DFT results

Calculations on SrMg4Cu2 (space group P4_2/mnm, no. 136) with DFT-r2SCAN yield a unscreened plasma energy of free electrons of 5.00 eV, a least unscreened plasma energy over polarisations of 4.62 eV, a lowest plasmon of 10.25 eV, a plasmonic quality −ε1/ε2 at 633 nm of 1.2, a sunlight absorbed by an opaque piece of 22 % and a daylight through a 10 nm film of 29 %.
Calculations on Ca2RuPt3Ge4 (space group P-4m2, no. 115) with DFT-r2SCAN yield a bulk modulus of 128 GPa.
Calculations on SnVO4 (space group I4_1md, no. 109) with r²SCAN+U yield a log moment slope with log volume of 0.69 and a hydrostatic bulk modulus of 223 GPa.
Calculations on Ba2Ir3InSn4 (space group P-4m2, no. 115) with DFT-r2SCAN yield a quadrupole coupling size (In) of 129 MHz and a highest NQR line (In) of 21.4 MHz.